Calculated properties

CuBi3O6 (space group P2/m), neutral Cu vacancy, 40-atom cell, from the pure elements / PBEsol / formation enthalpy 2.79 eV
AlGaS2Se (space group Cc) / PBEsol / bulk modulus K 29 GPa
In2SbBi (space group P-4m2), Mg substituting for In, 1 in 16 / PBEsol (remark: doubtful) / ΔE_sub -0.15 eV
monoclinic americium diiodide (001) surface (space group P2_1/c, No. 14), film 15.2 angstroms in thickness / MVS / largest atomic spin magnetic moment 6.879 μ_B
monoclinic AlAs3BGa (space group Cm, No. 8) / HSE06 / ΔE_f -0.27 eV atom⁻¹
rhombohedral Co3Ni3W2 (10-10) surface (space group R32, No. 155), film 7.7 angstroms in thickness / r²SCAN (remark: doubtful) / magnetic moment 0.30 μB per atom
TaMo3 (space group Fm-3m), (110) surface, 13.4 Å film / r²SCAN / surface energy per unit area 3.03 J m⁻²
PdIn (space group P6/mmm), neutral Pd interstitial, 36-atom cell, In-rich / PBEsol / formation enthalpy 0.87 eV
orthorhombic AlGaO4Zn (space group Imma, No. 74) / PBEsol / average volume per atom 9.9 Å³/atom
monoclinic S2Sc5 (110) surface (space group C2/c, No. 15), film 11.0 angstroms in thickness / HSE06 (remark: doubtful: it includes the strain energy of another functional's geometry) / surface energy per unit area 1.36 J m⁻²
Mg5PdAg4, (101) film, about 13 Å thick ({510} on the underlying cubic axes) / HSE06 / density of states within about 0.2 eV of the Fermi energy 0.273 states/eV per atom
monoclinic In2MnS6Zr2 (space group C2/m, No. 12), Cd replacing In (CdIn), substituted fraction x = 1/6 / LDA (remark: not the ground state; doubtful: it includes the strain energy of another functional's geometry) / ΔE_sub 0.63 eV
Sc2RuZn2 (space group I4/mmm), (110) surface, 6.8 Å film / HSE06 (remark: doubtful) / density of states within about 0.2 eV of the Fermi energy 0.417 states/eV per atom
Nb2VWC3 (space group R3m) / WC / density of states within about 0.4 eV of the Fermi energy 0.417 states/eV per atom
UNI (space group P4/nmm), sheet, 1 layer / HSE06+D3(BJ) (remark: doubtful) / electron affinity 3.79 eV
Yb3Pt4 (space group R-3), neutral Pt vacancy (site 2 of 3), 28-atom cell / TPSS / density of states within about 0.4 eV of the Fermi energy 0.461 states/eV per atom
tetragonal Al2CuLiSe4 (space group I-42m, No. 121) / PBEsol / bulk modulus K 57 GPa
HfTiNbSi6 (space group Cm), neutral Si vacancy (next to 4 Hf, 4 Si and 1 Ti), 36-atom cell / LDA / density of states within about 0.4 eV of the Fermi energy 0.609 states/eV per atom
Ti4GeN2 (space group Cmcm), In substituting for Ge, 1 in 6 / r²SCAN / ΔE_sub 1.75 eV
orthorhombic GeSc3Te2 (010) surface (space group Fddd, No. 70), film 8.5 angstroms in thickness / LDA / vacuum work function 3.95 eV
monoclinic GeNi5Pt3Si3 (space group Pm, No. 6), neutral Ge antisite on the Si site (GeSi) (next to 6 Ni and 3 Pt), pure-element reservoirs, 24-atom supercell / r²SCAN / formation enthalpy 0.79 eV
orthorhombic AuGeNa (space group Imm2, No. 44), Zn replacing Au (ZnAu), substituted fraction x = 1/8 / HSE06 / density of states within about 0.4 eV of the Fermi energy 0.212 states/eV per atom
orthorhombic HfO8SiSn2 (space group Immm, No. 71), neutral O vacancy (VO) (next to 1 Si and 2 Sn), pure-element reservoirs, 24-atom supercell / MACE-MPA-0+D3(BJ) (machine-learned potential) (remark: doubtful) / formation enthalpy 4.22 eV
Li2MgTiO4 (space group I-4m2), (100) surface, 6.0 Å film / r2SCAN+D3(BJ)-ATM / electron affinity 3.50 eV
tetragonal Fe4IrRu4 (space group I4/mmm, No. 139) / HSE06 / density of states within about 0.4 eV of the Fermi energy 0.553 states/eV per atom / spin polarization around the Fermi energy -0.32 % / largest atomic spin magnetic moment 3.293 μ_B
orthorhombic HMgN (110) surface (space group Ama2, No. 40), film 8.8 angstroms in thickness / rev-vdW-DF2 / IP 4.76 eV
hexagonal Mn3SiTa2 (space group P6_3/mmc, No. 194) / PET-OMat-S (machine-learned potential) / Hill-averaged shear modulus G_H 86.11 GPa / Hill-averaged Young's modulus 226.1 GPa / elastic stiffness c11 321.2 GPa / elastic stiffness c12 169.4 GPa / elastic stiffness c13 123.5 GPa / elastic stiffness c33 336.0 GPa
beta-cristobalite-type germanium(IV) oxide (110) surface (space group I-42d, No. 122), film 7.2 angstroms in thickness / LDA / electron affinity 5.90 eV
hexagonal Ge3Y5 (space group P6_3/mcm, No. 193), Pd replacing Ge (PdGe), substituted fraction x = 1/12 / vdW-DF2 (remark: doubtful: it includes the strain energy of another functional's geometry) / ΔE_sub 0.45 eV
Al2Au2Zr, (100) slab, ca. 8 Å thick / HSE06 / density of states within about 0.2 eV of the Fermi energy 0.386 states/eV per atom
orthorhombic lithium cyanide (space group Pnma, No. 62) / PBEsol+D3 (remark: doubtful: it includes the strain energy of another functional's geometry) / ΔE_f -0.18 eV atom⁻¹ [experiment: formation enthalpy = -121 kJ/mol]
YVO4 (space group I41/amd), Br substituting for O, 1 in 24 / PBEsol / ΔE_sub 4.56 eV